First-principles data

crystal	case	method	remark	change in transition-state energy from the clean surface, with both energies relative to the gas [eV]
reaction SiHCl3* → SiHCl2* + Cl* on Si-terminated PtSi(011) (axes b < a < c) precovered with 3.8 CH2CHCH2 per nm²	1.58 nm² cell	optB88-vdW//rev-vdW-DF2	the same calculation in rev-vdW-DF2 missed its lab check on clean surfaces' barriers; the barrier may be too high, as the path starts above the reactants' lowest state; the layer rearranges into a higher form than its reference, and a lower one may exist; DFT didn't follow the whole path; the clean surface's value is doubtful	0.80
surface reaction Si2H6* → SiH3SiH2* + H* on silicon-terminated tetragonal MoSi2(112) precovered with 2.4 (CH3)3CN/nm²	1.65 nm² cell	rev-vdW-DF2	this method missed its lab check on clean surfaces' barriers; the clean surface's cell may differ in width; it binds differently on the clean surface	0.40
reaction CH3OH* → CH3* + OH* on Rh(111) precovered with 1.3 hfac per nm²	1.57 nm² cell, hfac: hexafluoroacetylacetonate	rev-vdW-DF2	this method missed its lab check on clean surfaces' barriers; the barrier may be too high, as the path starts above the reactants' lowest state; the clean surface's cell may differ in width	-0.17
splitting of surface-bound HCHO into surface-bound HCO and H on the ruthenium (0001) surface already carrying 1.9 ethylcyclopentadienyl ligands per square nanometer	1.59 nm² cell	r2SCAN+rVV10//rev-vdW-DF2	the same calculation in rev-vdW-DF2 missed its lab check on clean surfaces' barriers; the clean surface's cell may differ in width	-0.02
the reaction Ir(cod)(Cp)* + O* → Ir(cyclo[CCH2CH2CHCHCH2CH2CH])(Cp)* + OH* on Ir(111) precovered with 7.4 O per nm²	1.61 nm² cell, cod: 1,5-cyclooctadiene	RPBE//rev-vdW-DF2	the barrier may be too high, as the path starts above the reactants' lowest state; the clean surface's cell may differ in width	0.58
SiH2I2* → SiHI2* + H* on the Si-terminated CoSi2(111) surface with 3.4 acac/nm² preadsorbed	1.49 nm² cell, acac: acetylacetonate	RPBE//rev-vdW-DF2	the layer has a lower arrangement that the search missed; the surface itself rearranges; counts from the reactant's rearranged layer; the top may be too high, as its layer is in a higher form than the reactant's; the clean surface's cell may differ in width; the clean surface's value is doubtful	1.90
reaction Al(CH3CH(CH2)CH3)3* → Al(CH3CH(CH2)CH3)2* + CH3CH(CH2)CH3* on Al/Ni-terminated NiAl(110) precovered with 1.2 acac per nm²	1.64 nm² cell, acac: acetylacetonate	optB88-vdW//rev-vdW-DF2	the same calculation in rev-vdW-DF2 missed its lab check on clean surfaces' barriers; the saddle has no imaginary mode on a rigid slab; the clean surface's value is doubtful	-0.04
reaction Ni(dmap)2* + H* → Ni(dmap)* + Hdmap* on Ni/Si-terminated NiSi(111) precovered with 2.6 H per nm²	1.54 nm² cell, Hdmap: 1-dimethylamino-2-propanol, dmap: 1-dimethylamino-2-propoxide	rev-vdW-DF2	this method missed its lab check on clean surfaces' barriers; the barrier may be far too high, as the path may not begin at the reactant's lowest pose; the clean surface's value is doubtful; the barrier may be too low, as DFT didn't follow the whole path; the clean surface was searched harder than the layer; the clean surface's cell may differ in width	0.36
loss of one H atom from adsorbed CH3CH(CH3)OH to the Mo(110) surface, leaving CH3CH(CH2)OH* and H*, at a N(CH3)2 precoverage of 4.5 per nm²	1.12 nm² cell	RPBE//rev-vdW-DF2	the layer rearranges into a higher form than its reference, and a lower one may exist; it binds differently on the clean surface	1.68
Al(CH3)2Cl* → Al(CH3)Cl* + CH3* on Al-terminated RuAl(100) with 6.5 CH3 nm⁻² preadsorbed	1.07 nm² cell	RPBE//rev-vdW-DF2	the saddle has no imaginary mode on a rigid slab; the layer rearranges into a higher form than its reference, and a lower one may exist; it binds differently on the clean surface	3.02
elementary step Al(CH3)2Cl* → Al(CH3)Cl* + CH3* over the Al termination of Al3Ta(110) in the presence of preadsorbed iodine (5.7 atoms/nm²)	1.4 nm² cell	RPBE//rev-vdW-DF2	the surface itself rearranges; the saddle is mainly another motion than the bond's breaking; the clean surface's value is doubtful; it binds differently on the clean surface	1.04
reaction W(CH3)* → W* + CH3* on Si-terminated tetragonal WSi2(112) precovered with 14.5 Si per nm²	1.24 nm² cell	optB88-vdW//rev-vdW-DF2	the same calculation in rev-vdW-DF2 missed its lab check on clean surfaces' barriers; the search may have missed a lower arrangement of the layer	0.46
Cl loss from SiCl2* to give SiCl* and Cl* on the Si-terminated (110) facet of Mo3Si already carrying 11.8 O adatoms per nm²	1.35 nm² cell	RPBE//rev-vdW-DF2	the layer has a lower arrangement that the search missed; the saddle has no imaginary mode on a rigid slab; the surface itself rearranges; the layer rearranges into a higher form than its reference, and a lower one may exist	0.94
RuO4* → RuO3* + O* on a RuSi(110) slab (CsCl type, Ru/Si-terminated) with a preadsorbed O coverage of 12.3 nm⁻²	0.97 nm² cell	rev-vdW-DF2	this method missed its lab check on clean surfaces' barriers; the layer has a lower arrangement that the search missed; the barrier may be too high, as the path starts above the reactants' lowest state; the surface itself rearranges; the layer rearranges into a higher form than its reference, and a lower one may exist; the search may have missed a lower arrangement of the layer; may include a further rebuilding of the surface; an earlier saddle may be higher	0.31
reaction Ni(CH2CHCH2)(Cp)* → Ni(CH2CHCH)(Cp)* + H* on Si-terminated NiSi2(111) precovered with 5.2 CH3 per nm²	1.15 nm² cell	r2SCAN+rVV10//rev-vdW-DF2	the same calculation in rev-vdW-DF2 missed its lab check on clean surfaces' barriers; it binds differently on the clean surface	0.99
the reaction RhCl3* + H* → RhCl2* + HCl* on Al/Rh-terminated RhAl(110) precovered with 11.9 H per nm²	1.01 nm² cell	r2SCAN+rVV10//rev-vdW-DF2	the same calculation in rev-vdW-DF2 missed its lab check on clean surfaces' barriers; the layer rearranges into a higher form than its reference, and a lower one may exist; the clean surface's value is doubtful	1.56
the reaction SiH3N(CH3)2* → N(CH3)2* + SiH3* on Si-terminated IrSi(011) (axes b < a < c) precovered with 7.6 Si per nm²	1.57 nm² cell	RPBE//rev-vdW-DF2	the clean surface's value is doubtful	0.54
H loss from SiHCl3* to give SiCl3* and H* on the Si-terminated (10-12) facet of NbSi2 already carrying 6.5 Br adatoms per nm²	1.53 nm² cell	optB88-vdW//rev-vdW-DF2	the same calculation in rev-vdW-DF2 missed its lab check on clean surfaces' barriers; the barrier may be too high, as the path starts above the reactants' lowest state; the surface itself rearranges; the layer rearranges into a higher form than its reference, and a lower one may exist; the clean surface's value is doubtful	1.30
dissociation of adsorbed SiH3CH3 into adsorbed SiH2CH3 and H on the Si-terminated C54-TiSi2(111) surface precovered with 3.7 N(CH3)2/nm²	1.36 nm² cell	optB88-vdW//rev-vdW-DF2	the same calculation in rev-vdW-DF2 missed its lab check on clean surfaces' barriers; the barrier may be too high, as the path starts above the reactants' lowest state; the layer rearranges into a higher form than its reference, and a lower one may exist; it binds differently on the clean surface; the clean surface's value is doubtful	0.69
the reaction H2* → 2 H* on Si-terminated MnP-type RhSi(011) (axes b < a < c) precovered with 8.8 Cl per nm²	1.58 nm² cell	RPBE//rev-vdW-DF2	it binds differently on the clean surface	-0.10
the reaction Sc(Me-amd)Cp2* → ScCp2* + Me-amd* on Al/Sc-terminated Al3Sc(111) precovered with 2.5 CH3CH(CH2)CH3 per nm²	2.03 nm² cell, Me-amd: N,N'-dimethylacetamidinate	RPBE//rev-vdW-DF2	the barrier may be far too high, as the path may not begin at the reactant's lowest pose; the clean surface's value is doubtful; it binds differently on the clean surface	3.18
reaction Ti(N(CH3)2)2Cl2* → Ti(N(CH3)2)Cl2* + N(CH3)2* on Al-terminated Al3Ti(110) precovered with 5.0 C2H5 per nm²	1.4 nm² cell	r2SCAN+rVV10//rev-vdW-DF2	the same calculation in rev-vdW-DF2 missed its lab check on clean surfaces' barriers; the barrier may be too high, as the path starts above the reactants' lowest state; the saddle has no imaginary mode on a rigid slab; the program warned about an electronic state; the layer rearranges into a higher form than its reference, and a lower one may exist; it binds differently on the clean surface	3.24
the reaction Si2H6* + Cl* → SiH3SiH2* + HCl* on Ni-terminated δ-Ni2Si(100) (axes b < a < c) precovered with 5.7 Cl per nm²	1.05 nm² cell	RPBE//rev-vdW-DF2	-	2.25
AlH(CH3)2(ad) → Al(CH3)2(ad) + H(ad) on Al/Ir-terminated IrAl(110) precovered with 15.6 × 10¹⁴ Ir atoms/cm²	1.02 nm² cell	r2SCAN+rVV10//rev-vdW-DF2	the same calculation in rev-vdW-DF2 missed its lab check on clean surfaces' barriers; the clean surface was searched harder than the layer; the clean surface's value is doubtful	-0.37